{"formula": "AgHgO4P", "sg": "Fdd2, no. 43", "xc": "r2SCAN", "number of 2p electrons per oxygen atom in filled states": 5.1, "occupied O 2p band center relative to the valence band maximum [eV]": -4.13}
{"formula": "AgZnIn2", "sg": "Amm2", "xc": "r2SCAN", "number of 4d electrons per silver atom in filled states": 9.8, "EF-referenced center of mass of the occupied Ag 4d partial DOS [eV]": -5.52, "number of 3d electrons per zinc atom in filled states": 10, "EF-referenced center of mass of the occupied Zn 3d partial DOS [eV]": -7.82, "number of 5s electrons per indium atom in filled states": 1.5, "EF-referenced center of mass of the occupied In 5s partial DOS [eV]": -5.07}
{"formula": "NaSn5", "sg": "P-42_1m, no. 113", "xc": "r2SCAN", "number of 5s electrons per tin atom in filled states": 1.5, "EF-referenced center of mass of the occupied Sn 5s partial DOS [eV]": -7.41, "number of 5p electrons per tin atom in filled states": 2.6, "EF-referenced center of mass of the occupied Sn 5p partial DOS [eV]": -2.90}
{"formula": "CoSn3Te", "sg": "P2_1, no. 4", "xc": "r2SCAN+rVV10", "number of 5s electrons per tellurium atom in filled states": 1.8, "EF-referenced center of mass of the occupied Te 5s partial DOS [eV]": -11.65, "number of 5p electrons per tellurium atom in filled states": 4.2, "EF-referenced center of mass of the occupied Te 5p partial DOS [eV]": -3.21}
{"formula": "InSn", "sg": "Cmmm, no. 65", "xc": "r2SCAN", "number of 5p electrons per tin atom in filled states": 2.3, "EF-referenced center of mass of the occupied Sn 5p partial DOS [eV]": -3.09}
{"formula": "V3CoRu2", "sg": "P4/mmm", "xc": "r2SCAN", "number of 3d electrons per vanadium atom in filled states": 3.8, "EF-referenced center of mass of the occupied V 3d partial DOS [eV]": -2.53, "number of 3d electrons per cobalt atom in filled states": 7.7, "EF-referenced center of mass of the occupied Co 3d partial DOS [eV]": -2.80, "number of 4d electrons per ruthenium atom in filled states": 7.3, "EF-referenced center of mass of the occupied Ru 4d partial DOS [eV]": -3.53}
{"formula": "CDy3Sn", "sg": "Pm-3m, no. 221", "xc": "r2SCAN", "number of 5d electrons per dysprosium atom in filled states": 2.0, "number of 5s electrons per tin atom in filled states": 1.3, "EF-referenced center of mass of the occupied Sn 5s partial DOS [eV]": -7.84, "number of 5p electrons per tin atom in filled states": 3.1, "EF-referenced center of mass of the occupied Sn 5p partial DOS [eV]": -2.53, "number of 2p electrons per carbon atom in filled states": 3.3}
{"formula": "MoNb2Zr", "sg": "Immm, no. 71", "xc": "r2SCAN", "number of 4d electrons per zirconium atom in filled states": 3.0, "EF-referenced center of mass of the occupied Zr 4d partial DOS [eV]": -1.70, "number of 4d electrons per niobium atom in filled states": 4.2, "EF-referenced center of mass of the occupied Nb 4d partial DOS [eV]": -1.70, "number of 4d electrons per molybdenum atom in filled states": 5.4, "EF-referenced center of mass of the occupied Mo 4d partial DOS [eV]": -1.74}
{"formula": "CdO12Pu3Rb2", "sg": "P-1, no. 2", "xc": "r2SCAN+U", "number of 5f electrons per plutonium atom in filled states": 4.8, "occupied Pu 5f band center relative to the valence band maximum [eV]": -2.19, "number of 2p electrons per oxygen atom in filled states": 4.5, "occupied O 2p band center relative to the valence band maximum [eV]": -2.67}
{"formula": "Cd3F4Se", "sg": "Cc, no. 9", "xc": "r2SCAN", "number of 4d electrons per cadmium atom in filled states": 10, "occupied Cd 4d band center relative to the valence band maximum [eV]": -6.49, "number of 4p electrons per selenium atom in filled states": 5.1, "occupied Se 4p band center relative to the valence band maximum [eV]": -0.81, "number of 2p electrons per fluorine atom in filled states": 5.8, "occupied F 2p band center relative to the valence band maximum [eV]": -3.16}
{"formula": "In7AlAs8", "sg": "F-43m", "xc": "r2SCAN+rVV10", "number of 4p electrons per arsenic atom in filled states": 3.8, "occupied As 4p band center relative to the valence band maximum [eV]": -2.58}
{"formula": "CoNi5Se8", "sg": "F-43m, no. 216", "xc": "r2SCAN", "number of 3d electrons per nickel atom in filled states": 8.6, "EF-referenced center of mass of the occupied Ni 3d partial DOS [eV]": -2.56, "number of 3d electrons per cobalt atom in filled states": 7.6, "EF-referenced center of mass of the occupied Co 3d partial DOS [eV]": -2.46, "number of 4p electrons per selenium atom in filled states": 4.5, "EF-referenced center of mass of the occupied Se 4p partial DOS [eV]": -3.91}